First-principles data

Calculations on a defect pair of a Si-for-Hf substitution and a Ta-for-Hf substitution in HfZrO₄ [Pc] (polar orthorhombic phase, Hf and Zr in alternate (001) planes, charge 0, spin 1/2, about C1 symmetry, nucleus: Ta with 7 O at 1.95 to 2.39 Å, part of the defect and with the most spin) with DD-PBE0 on HSE06 geometries (remark: transition-metal guests' couplings missed their lab check; this charge is never the stable one; much of the isotropic part may be the PAW potential's error; the PAW potential made test molecules' isotropic parts too large; the orbital term is left out, and may be large; the isotropic part lacks core polarization) yield a ¹⁸¹Ta isotropic hyperfine constant a of -532 MHz.

Calculations on a Zn atom (bonded to 3 O; to 4 O without the defect; 1.71 Å from the defect) at an O vacancy with one H 3.0 Å away (charge -1; as H on metal; the missing O was bonded to 1 In and 2 Zn; the metals nearest to the vacant site are In at 1.5 Å, Zn at 1.7 Å, Zn at 2.6 Å, Ga at 3.1 Å and Zn at 3.1 Å) in amorphous multicomponent oxide with In, Ga and Zn cations in a mole ratio of 1:1:4 with DFT (r2SCAN) (remark: not checked against measurements; a learned potential made the glass; metals trap two of the electrons, and in HSE06 such forms are almost never as stable as charge +1; without the cell's charged background, about 0.2 eV higher per unit of positive charge; with the core hole its sign may differ) yield an initial-state Zn 1s core-level binding energy shift relative to the Zn average in the defect-free film of 0.64 eV and an initial-state Zn 1s core-level binding energy shift relative to the same atom in the defect-free structure of 0.79 eV.

Calculations on C on B's site next to Si on B's site in h-BN [P63/mmc] (at the measured lattice, charge +1, spin 1/2, about C1 symmetry) with hybrid DFT (HSE06) yield a N↑ − N↓ summed over all B atoms of 0.08 electrons, a N↑ − N↓ summed over all C atoms of 0.03 electrons, a N↑ − N↓ summed over all N atoms of 0.32 electrons and a N↑ − N↓ summed over all Si atoms of 0.57 electrons.

Calculations on an O vacancy with added H near the interface of amorphous HfO2 on amorphous Al2O3 (1.9 Å into the amorphous Al2O3 from interface 1) with DFT (r2SCAN) (remark: one site in one model; a metastable level in HSE06; the passivant doesn't stay bonded at the defect; the same calculation in HSE06 missed its lab check) yield a defect level (+3/+2) above E_V of a-HfO₂ of 3.80 eV and a defect level (+2/+1) above E_V of a-HfO₂ of 0.43 eV.

Calculations on cleavage along the (112̄0) plane of Sc [P6₃/mmc] (split where the atomic layer spacing is 1.67 Å) with PBEsol on rescaled r²SCAN geometries (remark: not checked against measurements) yield a relaxed W_sep (1×1 cell, total for the two surfaces) of 2.76 J m⁻², a rigid W_sep (both faces together, unrelaxed) of 2.85 J m⁻² and a maximum traction under rigid separation (estimated at the r2SCAN peak-traction opening) of 12.4 GPa.

With DFT (PBEsol), we obtain for Ni-for-Cu substitution at the coincidence-site-lattice interface of θ-CuAl₂(001) (Al-terminated) and TaN(0001) (WC-type, Ta-terminated) (one solute per 1.08 nm² of interface, lattice-matched at 3:15 surface cells with a 15° twist, mismatch strain of 0.1% and -3.7% taken up by TaN) (remark: the same calculation in r2SCAN missed its lab check; an idealized interface, with no sites tried inside the TaN; the conductor would break within itself first; the fracture surfaces are metastable) a Rice-Wang strengthening energy per solute atom (positive = strengthening, negative = embrittling), solute remaining on the CuAl₂ surface of 0.14 eV.

Calculations on O substituting for As at the (110) antiphase boundary in GaAs [F4̄3m] (after a lateral shift from the ideal structure, charge state +1) with r²SCAN (VASP) (remark: not checked against measurements; the reference site may not be converged; the charge may not stay on the guest) yield a segregation energy at the site closest to the fault plane (negative = bound) of -0.053 eV and a segregation energy at the lowest-energy site near the fault (negative = bound) of -0.237 eV.

With LAK on r²SCAN geometries, we obtain for an O atom (bonded to 3 Ga; 2.90 Å from the defect) at an O vacancy holding one H (charge -1; as H on metal; the missing O was bonded to 1 In and 2 Ga; nearest metals Ga at 1.8 Å, In at 2.1 Å, Ga at 2.4 Å, In at 3.0 Å and Ga at 3.6 Å) in In-Ga-O in the amorphous phase (In:Ga at. ratio 1:2) (remark: such values missed their lab check; a learned potential made the glass; it may ionize in a larger cell; metals trap two of the electrons, and in HSE06 such forms are almost never as stable as charge +1) a C_Q (e²qQ/h) of ¹⁷O of 4.92 MHz.

With transition-state theory on r²SCAN+rVV10 with PBEsol's prefactor, we obtain for a single Sb adatom on W(211) (remark: this method missed its lab check on barriers; the program warned about an electronic state; the slab's magnetism may be an artefact) a Γ_hop per path in the easiest direction at 25 °C of 44000 s⁻¹, a Γ_hop per path in the easiest direction at 100 °C of 1.4e+06 s⁻¹, a Γ_hop per path in the easiest direction at 250 °C of 7.7e+07 s⁻¹ and a Γ_hop per path in the easiest direction at 400 °C of 7.1e+08 s⁻¹.

With DFT (r2SCAN), we obtain for SiO₂ [P4₁2₁2] (α-cristobalite structure, tension along [001] under uniaxial stress) (remark: past the first instability in r2SCAN) a length of the most stretched Si–O bond at 45% tensile strain of 1.710 Å, a length of the most stretched Si–O bond at 47.5% tensile strain of 1.723 Å, a length of the most stretched Si–O bond at 50% tensile strain of 1.736 Å and a length of the most stretched Si–O bond at 51.2% tensile strain of 1.757 Å.

Calculations on breaking of the Si–N bond in the SiCN model compound Si(CH₃)(OH)₂-NHSiH₃ by HF combined with H₃PO₄ under aqueous conditions (3 additional explicit water molecules, 1 M preassociated etchant, associative pathway) with ωB97M-V/C-PCM//B3LYP-D4 (remark: this method missed its lab check) yield a G_rel of the reactant complex (RC) at 25 °C, with the infinitely separated reactants set to zero of 16.4 kJ mol⁻¹, a free energy of TS1 (Si–F formation with H transfer) relative to the isolated reactants at 25 °C of 34.8 kJ mol⁻¹, a G_rel of the intermediate (adduct, 25 °C, separated reactants as reference) of -1.3 kJ mol⁻¹, a Gibbs free energy of TS2 (Si–N bond cleavage) relative to the separated reactants at 25 °C of 2.2 kJ mol⁻¹ and a relative Gibbs energy of the post-reaction complex (25 °C, separated reactants as zero) of -49.6 kJ mol⁻¹.

With PBE0-D3(BJ)/SMD//B3LYP-D4, we obtain for the aqueous cleavage of the Si-O bond of Si(OH)3-OH by OH⁻ with N(CH3)4⁺ (3 additional explicit water molecules, 1 M preassociated etchant, associative pathway) (remark: this method missed its lab check; the change with temperature is unreliable) a common logarithm of the transition-state theory (TST) rate per bond per second with 1 molar pre-associated etchant at 80 °C of 4.6.

Calculations on Mg on In's site next to N on O's site in bixbyite In2O3 [Ia-3] (charge +2, spin 1, on the In site with 6 O at a mean 2.19 Å, about C1 symmetry, nucleus: N with 1 O at 1.26 Å, 1 Mg at 2.33 Å and 2 In at 2.51 to 2.55 Å, part of the defect and with the most spin) with PBEsol on HSE06 geometries yield an a_iso(¹⁴N) of 12.3 MHz, an axial part b of the ¹⁴N hyperfine interaction (A∥ = a_iso + 2b) of -15.5 MHz, a ¹⁴N NQCC of 2.01 MHz and an atomic spin population (Voronoi partitioning) of 1.143 electrons.

Calculations on an O atom (bonded to 2 Ga and 1 Zn; 3.25 Å from the defect) at an O vacancy holding two H (charge 0; as two H on metals; the missing O was bonded to 2 Ga and 1 Zn; nearest metals Ga at 1.8 Å, Ga at 2.1 Å, Zn at 2.1 Å, Ga at 3.5 Å and Zn at 3.7 Å) in Ga-Zn-O in the amorphous phase (Ga:Zn at. ratio 1:1) with DFT (r2SCAN) (remark: such values missed their lab check; a learned potential made the glass) yield a C_Q (e²qQ/h) of ¹⁷O of 5.00 MHz and an asymmetry η_Q of the quadrupole coupling tensor of 0.25.

With HSE06 + transition-state theory with a kT/h prefactor, we obtain for an O3≡Si• dangling bond near the SiO₂/Si(001) interface (3.1 Å into the amorphous SiO2 from interface 1, total charge 0, reaction: Si-H → bare Si + H on a nearby anion) (remark: one path at one site in one model; this method missed its lab check) a common logarithm of the forward rate coefficient in s⁻¹, with zero-point correction, at 125 °C of -31.3, a common logarithm of the forward rate coefficient in s⁻¹, with zero-point correction, at 400 °C of -13.0, a log10 of the reverse-reaction rate per second with zero-point vibrational energy correction, 125 °C of 0.7 and a log10 of the reverse-reaction rate per second with zero-point vibrational energy correction, 400 °C of 5.9.

With DD-PBE0 on HSE06 geometries, we obtain for Ge on C's site next to a vacancy of C in C [Fd-3m] (charge -1, spin 1/2, about C2h symmetry, nucleus: Ge with 6 C at 2.00 to 2.02 Å, part of the defect, 2.02 Å from the atom with the most spin) (remark: the isotropic part lacks core polarization) a ⁷³Ge isotropic HF parameter a of 43.2 MHz and a ⁷³Ge axial hyperfine parameter b (defined by A∥ = a + 2b) of -0.84 MHz.